Calculated properties

## 4H-silicon carbide, complex formed by Si-site Mg and a missing C atom, 4H polytype, -2 charge state, C site with 4 Si neighbors at 1.88–1.90 Å and Si site with 4 C neighbors at 1.88–1.89 Å
DFT-r2SCAN results
remark: the vacancy's electrons may be shared out unevenly
Bader charge of Si (one atom 2.2 Å from the defect's centre): 1.88 e
Bader charge of Si (one atom 2.3 Å from the defect's centre, the lower in value of 2 sorts there): 1.56 e
Bader charge of Si (one atom 2.3 Å from the defect's centre, the higher in value of 2 sorts there): 1.87 e
Bader charge of C (mean over 3 atoms 2.6 Å from the defect's centre): -2.74 e
Bader charge of C (one atom 3.0 Å from the defect's centre): -2.75 e
Bader charge of C (mean over 2 atoms 3.1 Å from the defect's centre): -2.64 e

## α-cristobalite SiO₂(101) with OSiMe3 and OH coverages of 2.4 and 2.4 nm⁻², surface Si atom (bonded to O and 2 C, and to C of the adsorbate; 1.4 Å below the adsorbate-free surface's top heavy atom) beside reacted CH2 (turned into C2H5 (with CH3 from the slab, on Si)), at a coverage of 0.61/nm²
r2SCAN on r2SCAN+rVV10 geometries results
remark: one of several forms of this termination; other products may be lower
Bader charge of Si (ground state): 2.89 e
Bader charge of Si (with the core hole, counting its charge): 2.11 e

## hydroxylated monoclinic HfO₂(1̄11) surface (2.3 terminal OH/nm², 2.3 bridging OH/nm²), Si atom (in C4H11O3Si; bonded to 3 O, and to 2 O of the surface) of the adsorbed product of the step O-Si(OEt)3* + H2O → O-Si(OH)(OEt)2* + EtOH (earlier: Si(OEt)4 binds at O-H and loses OEt as EtOH), at a coverage of 0.76/nm²
r2SCAN on r2SCAN+rVV10 geometries results
remark: the product may have lower forms
Bader charge of Si (ground state): 3.20 e
Bader charge of Si (with the core hole, counting its charge): 3.33 e
adsorbate's gain of Bader electrons with the core hole (which overstates the charge transfer): 0.43

## bare Si0.5Ge0.5(100), with buckled dimers (p(2×2)), surface Si atom (bonded to 3 Ge, and to C of the adsorbate; 0.4 Å below the adsorbate-free surface's top heavy atom) beside reacted ZnEt2 (split into C2H5Zn (on Ge) and C2H5 (on Si)), coverage 0.82 per nm²
r2SCAN on r2SCAN+rVV10 geometries results
remark: one random arrangement of the alloy; other products may be lower
Bader charge of Si (ground state): 1.04 e
Bader charge of Si (with the core hole, counting its charge): -0.01 e

## bare β-Si₃N₄ (0001) surface, surface Si atom (bonded to 3 N, and to C of the adsorbate; 0.2 Å below the adsorbate-free surface's top heavy atom; one of 2 alike) beside reacted AlMe2(OiPr) (split into Al (on N), 2 × CH3 (on Si) and C3H7O (on Si)), at a coverage of 0.67/nm²
r2SCAN on r2SCAN+rVV10 geometries results
remark: the surface is metastable, as it has a lower form; other products may be lower
Bader charge of Si (ground state): 2.98 e
Bader charge of Si (with the core hole, counting its charge): 2.61 e
range of the initial-state Si 2p3/2 shifts over the like atoms (highest less lowest): 0.07 eV

## Ru(0001) slab with H adatoms in threefold fcc sites at full monolayer coverage, Si atom (bonded to 3 O and C) of intact adsorbed (3-aminopropyl)triethoxysilane, at a coverage of 0.63/nm²
r2SCAN on r2SCAN+rVV10 geometries results
remark: at best metastable, as a reacted form is lower
Bader charge of Si (ground state): 3.09 e